DFT results

BEEF-vdW on rescaled rev-vdW-DF2 geometries run on subsurface F_i beneath Al/Ru-terminated RuAl(110), the most weakly bound atom of an adsorbed layer of 5.3 F atoms/nm² (4 per cell), with the others left on the surface, most stable site 2.15 to 4.3 Å deep (remark: the same calculation in rev-vdW-DF2 missed its lab check on pure metals; metastable, as a structure with a displaced host atom lies over 1 eV lower) finished: energy relative to adsorbed F = 3.93 eV